DFT results

* InAl3P4 in P-43m, Nb substitutional on In, ordered phase of the alloy: HSE06 shortest Nb–P separation, defect charge +2 2.40 angstrom, Nb off-site displacement, q = +2 0.03 angstrom, shortest Nb–P separation, defect charge +1 2.42 angstrom, Nb off-site displacement, q = +1 0.02 angstrom, shortest Nb–P separation, defect charge 0 2.46 angstrom, Nb off-site displacement, q = 0 0.01 angstrom